Task: estimate the transition-state theory on RPBE//r2SCAN+rVV10 result for the ligand transfer F* + GaCl3 → Cl* + GaFCl2, which hands Cl to a top Hf atom (originally bonded to 5 F and 1 O) on amorphous HfO₂ with 6.7 F/nm² (A = 1.19 nm² per surface cell) (remark: r2SCAN+rVV10 missed its lab check on barriers; a higher saddle may lie on the way; a lower path may exist; one patch of a glass that a learned potential made; the barrier may be largely the molecule's release from another site; the products lie above the transition state; the surface is metastable, as it has a lower form).
Answer: log10 r (r in s⁻¹ per free site) from the gas phase at 1 Torr, 250 °C -6.4, log10 r (r in s⁻¹ per free site) from the gas phase at 1 Torr, 350 °C -5.4, log10(k/s⁻¹) from the adsorbed state at 150 °C 2.4, log10(k/s⁻¹) from the adsorbed state at 250 °C 4.2 and log10(k/s⁻¹) from the adsorbed state at 350 °C 5.5

Q: What does transition-state theory on RPBE//r2SCAN+rVV10 give for the reaction O-WF5* + H2O → O-WF4(OH)* + HF (co-reactant's ligand exchange; following O-H* + WF6 → O-WF5* + HF; the grafted W is bonded to one O of the surface) on hydroxylated α-Al₂O₃(0001) surface with 15.3 nm⁻² of bridging OH (lateral cell size 1.37 nm²) (remark: r2SCAN+rVV10 missed its lab check on barriers)?
A: The log10 of the barrier-crossing rate in s⁻¹ per vacant site from the gas phase at 100 °C and 1 Torr is -10.6, the log10 of the barrier-crossing rate in s⁻¹ per vacant site from the gas phase at 200 °C and 1 Torr is -8.2, the log10 of the barrier-crossing rate in s⁻¹ per vacant site from the gas phase at 300 °C and 1 Torr is -6.6, the log10 of the barrier-crossing rate in s⁻¹ per vacant site from the gas phase at 400 °C and 1 Torr is -5.5, the log10(k/s⁻¹) from the adsorbed state at 100 °C is -3.3 and the log10(k/s⁻¹) from the adsorbed state at 200 °C is -0.3.

Task: estimate the transition-state theory on r2SCAN+rVV10 result for the ligand transfer Cl* + HCOOH → HCOO* + HCl, which hands HCOO to a top Ga atom (originally bonded to 3 N and 2 Cl) on GaN(0001) with three Cl for every four top Ga atoms (A = 1.05 nm² per surface cell) (remark: this method missed its lab check on barriers; a higher saddle may lie on the way; the polar slab has an unscreened field).
Answer: log10 r (r in s⁻¹ per free site) from the gas phase at 1 Torr, 150 °C -5.1, log10 r (r in s⁻¹ per free site) from the gas phase at 1 Torr, 250 °C -4.1, log10 r (r in s⁻¹ per free site) from the gas phase at 1 Torr, 350 °C -3.4, log10(k/s⁻¹) from the adsorbed state at 150 °C -0.6, log10(k/s⁻¹) from the adsorbed state at 250 °C 2.1 and log10(k/s⁻¹) from the adsorbed state at 350 °C 3.8

Task: estimate the transition-state theory on HSE06-D3(BJ)//r2SCAN+rVV10 result for the reaction Ga(CH3)3(g) + H* → Ga(CH3)2* + CH4(g) (exchange with a surface group; the two bonds swap partners) at a surface Ge atom next to Si on hydrogen-terminated Si(001)-2×1 surface (lateral cell size 2.36 nm²) (remark: not checked against measurements).
Answer: log10 of the barrier-crossing rate in s⁻¹ per vacant site from the gas phase at 400 °C and 1 Torr -2.1, log10 of the barrier-crossing rate in s⁻¹ per vacant site from the gas phase at 600 °C and 1 Torr -1.3, log10 of the barrier-crossing rate in s⁻¹ per vacant site from the gas phase at 800 °C and 1 Torr -0.7, log10 of the barrier-crossing rate in s⁻¹ per vacant site from the gas phase at 1000 °C and 1 Torr -0.3, log10(k/s⁻¹) from the adsorbed state at 400 °C 5.4 and log10(k/s⁻¹) from the adsorbed state at 600 °C 7.0

Task: estimate the transition-state theory on HSE06-D3(BJ)//r2SCAN+rVV10 result for the reaction O-Sn(iPr)(NMe2)2* + H2O → O-Sn(iPr)(NMe2)(OH)* + HNMe2 (co-reactant's ligand exchange; following O-H* + Sn(iPr)(NMe2)3 → O-Sn(iPr)(NMe2)2* + HNMe2; the grafted Sn is bonded to one O and two OH of the surface) on β-Ga₂O₃(010), hydroxylated, terminal OH 5.8 nm⁻², bridging OH 5.8 nm⁻² (lateral cell area of 1.37 nm²) (remark: r2SCAN+rVV10 missed its lab check on barriers; a barrierless path may exist; a higher saddle may lie on the way; the barrier may be largely the molecule's release from another site; the products lie above the transition state; the reference surface relaxed to a lower form).
Answer: log10 r (r in s⁻¹ per free site), from the gas phase at 1 Torr and 200 °C 1.9, log10 r (r in s⁻¹ per free site), from the gas phase at 1 Torr and 300 °C 1.7, log10 r (r in s⁻¹ per free site), from the gas phase at 1 Torr and 400 °C 1.6, log10(k/s⁻¹) from the adsorbed state at 100 °C 1.9, log10(k/s⁻¹) from the adsorbed state at 200 °C 4.1 and log10(k/s⁻¹) from the adsorbed state at 300 °C 5.5

Q: What does transition-state theory on HSE06-D3(BJ)//r2SCAN+rVV10 give for the reaction O-SiH(NMe2)2* + H2O → O-Si(NMe2)2(OH)* + H2 (co-reactant's ligand exchange; following O-H* + SiH(NMe2)3 → O-SiH(NMe2)2* + HNMe2; the grafted Si is bonded to one O of the surface) on α-cristobalite SiO₂(101) with a single-silanol density of 4.9 nm⁻² (lateral cell size 1.63 nm²) (remark: r2SCAN+rVV10 missed its lab check on barriers; a higher saddle may lie on the way)?
A: The log10 of the barrier-crossing rate in s⁻¹ per vacant site from the gas phase at 100 °C and 1 Torr is -12.5, the log10 of the barrier-crossing rate in s⁻¹ per vacant site from the gas phase at 200 °C and 1 Torr is -9.6, the log10 of the barrier-crossing rate in s⁻¹ per vacant site from the gas phase at 300 °C and 1 Torr is -7.7, the log10 of the barrier-crossing rate in s⁻¹ per vacant site from the gas phase at 400 °C and 1 Torr is -6.3, the log10(k/s⁻¹) from the adsorbed state at 100 °C is -10.1 and the log10(k/s⁻¹) from the adsorbed state at 200 °C is -5.4.

Q: What does transition-state theory on ωB97M-V//r2SCAN+rVV10 with a CCSD(T) cluster correction give for the reaction H(g) + SiH2Cl* → SiH2* + HCl(g) (abstraction by a radical) at a surface Si atom on otherwise H-covered (0001) surface of 4H-SiC (neighbouring Si site occupied by H, cell area 0.98 nm²) (remark: r2SCAN+rVV10 missed its lab check on barriers)?
A: The log10 r (r in s⁻¹ per free site), from the gas phase at 1 Torr and 1100 °C is 3.2, the log10 r (r in s⁻¹ per free site), from the gas phase at 1 Torr and 1350 °C is 3.6 and the log10 r (r in s⁻¹ per free site), from the gas phase at 1 Torr and 1600 °C is 3.9.

Task: estimate the transition-state theory on RPBE//r2SCAN+rVV10 result for the etch step Br2(g) → Br (on a further Ge and a further Ge) + Br (on a further H), with the surface's Ge-Ge and Ge-H parted, which frees HBr (the first reaction of Br2 near the Ge-Ge back bond of (*Ge)(*GeH)2GeH) on (110) surface of germanium with every outermost atom terminated by a single hydrogen atom (1.36 nm² slab model) (remark: r2SCAN+rVV10 missed its lab check on barriers; another bond may react more easily).
Answer: log₁₀ of the barrier-crossing rate (s⁻¹ per free site) from the gas phase at 25 °C and 1 Torr -10.3, log₁₀ of the barrier-crossing rate (s⁻¹ per free site) from the gas phase at 250 °C and 1 Torr -5.1 and log₁₀ of the barrier-crossing rate (s⁻¹ per free site) from the gas phase at 600 °C and 1 Torr -2.3

Q: What does transition-state theory on rev-vdW-DF2//r2SCAN+rVV10 give for the reaction SiH2Cl2(g) → SiH2Cl* + Cl* (dissociative adsorption; SiH2Cl goes to the Ge atom and Cl to the Sn atom) at neighbouring atoms of two dimers in one row (bare Ge and bare Sn) on otherwise hydrogen-terminated Ge(001) 2x1 surface (lateral cell area of 2.56 nm²) (remark: r2SCAN+rVV10 missed its lab check on barriers)?
A: The log10 r (r in s⁻¹ per free site), from the gas phase at 1 Torr and 300 °C is -0.5, the log10 r (r in s⁻¹ per free site), from the gas phase at 1 Torr and 400 °C is -0.2, the log10 r (r in s⁻¹ per free site), from the gas phase at 1 Torr and 500 °C is 0.0, the log10(k/s⁻¹) from the adsorbed state at 300 °C is 7.2, the log10(k/s⁻¹) from the adsorbed state at 400 °C is 7.9 and the log10(k/s⁻¹) from the adsorbed state at 500 °C is 8.4.

Q: What does transition-state theory on HSE06-D3(BJ)//r2SCAN+rVV10 with a ωB97M-V cluster correction give for the etch step (*N)2SiF2 + PF3(g) → (*N)SiF3 + *N(PF2) (PF3 breaking the Si-N back bond; once the site has reacted with 1 HF; the site also has a dative bond to *NH2) on (0001) face of beta-Si₃N₄ carrying 6.0 NH₂ and 6.0 NH groups per square nanometer (1.50 nm² slab model) (remark: r2SCAN+rVV10 missed its lab check on barriers; other bonds change too)?
A: The log₁₀ of the barrier-crossing rate (s⁻¹ per free site) from the gas phase at 25 °C and 1 Torr is -32.7, the log₁₀ of the barrier-crossing rate (s⁻¹ per free site) from the gas phase at 250 °C and 1 Torr is -18.4, the log₁₀ of the barrier-crossing rate (s⁻¹ per free site) from the gas phase at 600 °C and 1 Torr is -10.6, the log10(k/s⁻¹) for barrier crossing from the adsorbed state at 25 °C is -28.6, the log10(k/s⁻¹) for barrier crossing from the adsorbed state at 250 °C is -11.6 and the log10(k/s⁻¹) for barrier crossing from the adsorbed state at 600 °C is -2.5.

Task: estimate the transition-state theory on RPBE//r2SCAN+rVV10 result for the etch step Br2(g) → Br (on 1 O) + Br (on 1 W) (Br2 breaking its Br-Br bond) on adsorbate-free m-WO₃(001) (A = 1.08 nm² per surface cell) (remark: not checked against measurements).
Answer: log10 r (r in s⁻¹ per free site) from the gas phase at 1 Torr, 25 °C -36.2, log10 r (r in s⁻¹ per free site) from the gas phase at 1 Torr, 250 °C -20.1 and log10 r (r in s⁻¹ per free site) from the gas phase at 1 Torr, 600 °C -11.3

Q: What does transition-state theory on r2SCAN+rVV10 give for the etch step CHF3(g) → CHF2 (on 3 W) + F (on 3 W) (CHF3 breaking its C-F bond) on bare W-terminated WC(0001) (A = 0.88 nm² per surface cell) (remark: not checked against measurements)?
A: The log10 r (r in s⁻¹ per free site) from the gas phase at 1 Torr, 25 °C is -14.1, the log10 r (r in s⁻¹ per free site) from the gas phase at 1 Torr, 250 °C is -6.7, the log10 r (r in s⁻¹ per free site) from the gas phase at 1 Torr, 600 °C is -2.5, the log10(k/s⁻¹) from the adsorbed state at 25 °C is -7.7, the log10(k/s⁻¹) from the adsorbed state at 250 °C is 1.3 and the log10(k/s⁻¹) from the adsorbed state at 600 °C is 6.1.

Task: estimate the transition-state theory on HSE06-D3(BJ)//r2SCAN+rVV10 with a ωB97M-V cluster correction result for the etch step (*Si)2(*SiH)Si• + NF3(g) → (*Si)2(*SiH)SiF + NF2(g) (the dangling bond taking F from NF3) on H-terminated Si(100)-(2×1) (one H per dimer atom) (1.18 nm² slab model) (remark: r2SCAN+rVV10 missed its lab check on barriers; semilocal DFT tends to lower or remove radicals' barriers).
Answer: log₁₀ of the barrier-crossing rate (s⁻¹ per free site) from the gas phase at 25 °C and 1 Torr -1.3, log₁₀ of the barrier-crossing rate (s⁻¹ per free site) from the gas phase at 250 °C and 1 Torr 0.6, log₁₀ of the barrier-crossing rate (s⁻¹ per free site) from the gas phase at 600 °C and 1 Torr 1.9 and log10(k/s⁻¹) for barrier crossing from the adsorbed state at 25 °C 7.5

Task: estimate the transition-state theory on r2SCAN+rVV10 result for the etch step *GaBr + HBr(g) → *GaBr-Br + H (on 1 Sb), where Br is shared with Ga (HBr splitting its H-Br bond; once the site has reacted with 1 HBr) on bare GaSb(110) (1.58 nm² cell) (remark: not checked against measurements; a barrierless path may exist; a higher saddle may lie on the way; the molecule first splits at other atoms; the saddle covers only a later part of the step).
Answer: log₁₀ of the barrier-crossing rate (s⁻¹ per free site) from the gas phase at 250 °C and 1 Torr 4.6, log₁₀ of the barrier-crossing rate (s⁻¹ per free site) from the gas phase at 600 °C and 1 Torr 3.9, log₁₀ k at 25 °C (barrier crossing from the start of the path, k in s⁻¹) -2.7, log₁₀ k at 250 °C (barrier crossing from the start of the path, k in s⁻¹) 3.9 and log₁₀ k at 600 °C (barrier crossing from the start of the path, k in s⁻¹) 7.4

Q: What does transition-state theory on HSE06-D3(BJ)//r2SCAN+rVV10 give for the reaction CBr4(g) → CBr3* + Br* (dissociative adsorption; CBr3 goes to the As atom and Br to the Ga atom) at two top atoms that face each other across a trough (bare Ga and bare As) on clean GaAs(110) (1.35 nm² cell) (remark: r2SCAN+rVV10 missed its lab check on barriers; a spin crossing wasn't calculated; its electronic state is in doubt)?
A: The log10 r (r in s⁻¹ per free site), from the gas phase at 1 Torr and 400 °C is 3.2, the log10 r (r in s⁻¹ per free site), from the gas phase at 1 Torr and 550 °C is 3.0, the log10 r (r in s⁻¹ per free site), from the gas phase at 1 Torr and 700 °C is 2.9, the log10(k/s⁻¹) from the adsorbed state at 400 °C is 8.8, the log10(k/s⁻¹) from the adsorbed state at 550 °C is 9.6 and the log10(k/s⁻¹) from the adsorbed state at 700 °C is 10.2.

Q: What does transition-state theory on r2SCAN+rVV10 give for the reaction PH3(g) → PH2* + H* (dissociative adsorption; PH2 goes to the Ga atom and H to the Bi atom) at two bonded surface atoms (bare Ga and bare Bi) on clean GaAs(110) (1.35 nm² cell) (remark: this method missed its lab check on barriers; a higher saddle may lie on the way)?
A: The log10 r (r in s⁻¹ per free site), from the gas phase at 1 Torr and 400 °C is -3.1, the log10 r (r in s⁻¹ per free site), from the gas phase at 1 Torr and 550 °C is -2.0, the log10 r (r in s⁻¹ per free site), from the gas phase at 1 Torr and 700 °C is -1.1, the log10(k/s⁻¹) from the adsorbed state at 400 °C is 1.9, the log10(k/s⁻¹) from the adsorbed state at 550 °C is 3.9 and the log10(k/s⁻¹) from the adsorbed state at 700 °C is 5.4.

Task: estimate the transition-state theory on rev-vdW-DF2//r2SCAN+rVV10 result for the ligand transfer F* + TiCl4 → Cl* + TiFCl3, which hands Cl to a top Hf atom (originally bonded to 6 F) on amorphous-phase HfF₄ (A = 1.39 nm² per surface cell) (remark: r2SCAN+rVV10 missed its lab check on barriers; a higher saddle may lie on the way; a lower path may exist; one site of one small amorphous model; the products lie above the transition state).
Answer: log10 r (r in s⁻¹ per free site) from the gas phase at 1 Torr, 250 °C 3.8, log10 r (r in s⁻¹ per free site) from the gas phase at 1 Torr, 350 °C 3.2, log10(k/s⁻¹) from the adsorbed state at 150 °C 11.2, log10(k/s⁻¹) from the adsorbed state at 250 °C 11.4 and log10(k/s⁻¹) from the adsorbed state at 350 °C 11.5

Task: estimate the transition-state theory on r2SCAN+rVV10 result for the reaction H2O → OH* + H* (dissociative adsorption) on clean cobalt (0001) surface (lateral cell area of 0.84 nm²) (remark: this method missed its lab check on barriers).
Answer: log10 r (r in s⁻¹ per free site), from the gas phase at 1 Torr and 100 °C 1.8, log10 r (r in s⁻¹ per free site), from the gas phase at 1 Torr and 200 °C 2.0, log10 r (r in s⁻¹ per free site), from the gas phase at 1 Torr and 300 °C 2.2, log10 r (r in s⁻¹ per free site), from the gas phase at 1 Torr and 400 °C 2.3, log10(k/s⁻¹) from the adsorbed state at 100 °C 4.9 and log10(k/s⁻¹) from the adsorbed state at 200 °C 6.5

Q: What does transition-state theory on HSE06-D3(BJ)//r2SCAN+rVV10 give for the reaction N-AlEt2* + NH2 → N-AlEt(CH2CH2)* + NH3 (hydrogen abstraction by a radical; following N-H* + AlEt3 → N-AlEt2* + C2H6; the grafted Al is bonded to one N and one NH2 of the surface) on AlN(10-10), with one NH2 on each top Al and one H on each top N (0.93 nm² cell) (remark: not checked against measurements)?
A: The log10 of the barrier-crossing rate in s⁻¹ per vacant site from the gas phase at 100 °C and 1 Torr is 3.8, the log10 of the barrier-crossing rate in s⁻¹ per vacant site from the gas phase at 200 °C and 1 Torr is 3.7, the log10 of the barrier-crossing rate in s⁻¹ per vacant site from the gas phase at 300 °C and 1 Torr is 3.7, the log10 of the barrier-crossing rate in s⁻¹ per vacant site from the gas phase at 400 °C and 1 Torr is 3.7, the log10(k/s⁻¹) from the adsorbed state at 100 °C is 9.6 and the log10(k/s⁻¹) from the adsorbed state at 200 °C is 10.4.